Q: What does r2SCAN+rVV10 give for Si2Cl6 on the fully Si–Cl terminated Si(111) surface (0.87 intact molecules per nm²)?
A: The shortest nonbonded distance from adsorbate Cl to surface Cl is 3.46 Å, the largest change in Si-Cl bond length on adsorption is 0.002 Å and the largest change in Si-Si bond length on adsorption is 0.000 Å.